Calculated properties

C20H13N3S [P-1, No. 2] by r2SCAN+SOC → valence spin splitting 0.00 meV, valence spin splitting coefficient α 0.00 eV Å, conduction spin splitting 0.00 meV, conduction spin splitting coefficient α 0.00 eV Å
Fr5NpO6 [C2/m] by r2SCAN+SOC → valence spin splitting 0.00 meV, valence spin splitting coefficient α 0.00 eV Å, conduction spin splitting 0.00 meV, conduction spin splitting coefficient α 0.00 eV Å
Ba5Bi5O13 [C2, No. 5] by r2SCAN+SOC → valence spin splitting 91 meV, valence spin splitting coefficient α 0.82 eV Å, conduction spin splitting 110 meV, conduction spin splitting coefficient α 1.0 eV Å
Cl3CsRb2 [Immm, No. 71] by r2SCAN+SOC → valence spin splitting 0.00 meV, valence spin splitting coefficient α 0.00 eV Å, conduction spin splitting 0.00 meV, conduction spin splitting coefficient α 0.00 eV Å
Br3Cs2F2Rb3 [I4/mmm, No. 139] by r2SCAN+SOC → valence spin splitting 0.00 meV, valence spin splitting coefficient α 0.00 eV Å, conduction spin splitting 0.00 meV, conduction spin splitting coefficient α 0.00 eV Å
Cs3BeF5 [I4/mcm] by r2SCAN+SOC → valence spin splitting 0.00 meV, valence spin splitting coefficient α 0.00 eV Å, conduction spin splitting 0.00 meV, conduction spin splitting coefficient α 0.00 eV Å
Cl2SSn2 [P2_1/m, No. 11] by r2SCAN+SOC → valence spin splitting 0.00 meV, valence spin splitting coefficient α 0.00 eV Å, conduction spin splitting 0.00 meV, conduction spin splitting coefficient α 0.00 eV Å
Cs4F10Zn3 [Cmce, No. 64] by r2SCAN+SOC → valence spin splitting 0.00 meV, valence spin splitting coefficient α 0.00 eV Å, conduction spin splitting 0.00 meV, conduction spin splitting coefficient α 0.00 eV Å
C10H8FNO4 [P-1, No. 2] by r2SCAN+SOC → valence spin splitting 0.00 meV, valence spin splitting coefficient α 0.00 eV Å, conduction spin splitting 0.00 meV, conduction spin splitting coefficient α 0.00 eV Å
Cl8Rb2Zr [C2/m, No. 12] by r2SCAN+SOC → valence spin splitting 0.00 meV, valence spin splitting coefficient α 0.00 eV Å, conduction spin splitting 0.00 meV, conduction spin splitting coefficient α 0.00 eV Å
InLaS2 [P6_3/mmc, No. 194] by r2SCAN+SOC → valence spin splitting 0.00 meV, valence spin splitting coefficient α 0.00 eV Å, conduction spin splitting 0.00 meV, conduction spin splitting coefficient α 0.00 eV Å
AlF6KZn [Pnma, No. 62] by r2SCAN+SOC → valence spin splitting 0.00 meV, valence spin splitting coefficient α 0.00 eV Å, conduction spin splitting 0.00 meV, conduction spin splitting coefficient α 0.00 eV Å
SrAs2O6 [P63/mcm] by r2SCAN+SOC → valence spin splitting 0.00 meV, valence spin splitting coefficient α 0.00 eV Å, conduction spin splitting 0.00 meV, conduction spin splitting coefficient α 0.00 eV Å
CeCl8Na2Sr [P2/m, No. 10] by r2SCAN+SOC → valence spin splitting 0.00 meV, valence spin splitting coefficient α 0.00 eV Å, conduction spin splitting 0.00 meV, conduction spin splitting coefficient α 0.00 eV Å
Cl7K3Ti [Cm, No. 8] by r2SCAN+SOC → valence spin splitting 6 meV, conduction spin splitting 0.00 meV
AgCl6LiSn2 [R3, No. 146] by r2SCAN+SOC → valence spin splitting 33 meV, conduction spin splitting 100 meV, conduction spin splitting coefficient α 0.54 eV Å